First-principles data

Q: What does r2SCAN give for a Ga atom (bonded to 4 O; 3.26 Å from the defect) at an O vacancy (charge +2; the missing O was bonded to 2 In and 1 Ga; nearest metals In at 2.3 Å, Ga at 2.7 Å, In at 2.8 Å, Ga at 3.1 Å and Ga at 3.3 Å) in non-crystalline In–Ga–Zn oxide with [In]:[Ga]:[Zn] = 1:4:1 (remark: not checked against measurements; a learned potential made the glass; without the cell's charged background, about 0.2 eV higher per unit of positive charge; with the core hole its sign may differ)?
A: The Ga 1s binding energy shift in the initial-state approximation, relative to the Ga mean in the pristine film is 0.04 eV and the Ga 1s binding energy shift in the initial-state approximation, relative to the same atom without the defect is 0.13 eV.